When double perovskite LiSr₂ReO₆ [No. 87] is calculated with r2SCAN meta-GGA, the net moment is 0.00 μB/atom. When Be₂SiC₂ [No. 137] is calculated with r2SCAN meta-GGA, the shear modulus is 204 GPa and the Young's modulus is 456 GPa. We ran r2SCAN, for the best-conducting or the mean polarisation on intermetallic La₂Zn₁₇ [No. 166] (remark: above a zero of ε1 at 1.20 eV that is too damped to count) and found that its energy of the lowest plasmon for the best-conducting or the mean polarisation is 12.39 eV. When a (10-13) slab of LuTaB₄ (lutetium tantalum boride) [No. 191] is calculated with r2SCAN meta-GGA, the surface energy is 2.96 J/m2. We ran r2SCAN meta-GGA on NaMgScTeSe₂ [No. 160] and found that its energy of formation is -1.55 eV/atom. When TiTaRe2 [P3m1] is calculated with r2SCAN, with independent particles, the film's extinction coefficient k at 365 nm is 3.31 and the film's refractive index n at 365 nm is 3.19. We ran r2SCAN meta-GGA on SrCa6Pd3O12 [P2/c] and found that its density is 4.92 g/cm³, its energy above competing phases is 26 meV/atom and its cohesive energy is 5.03 eV/atom. When Ti₃MoC₄ (titanium molybdenum carbide) [No. 65] is calculated with r2SCAN meta-GGA, the shear modulus is 210 GPa and the Young's modulus is 507 GPa.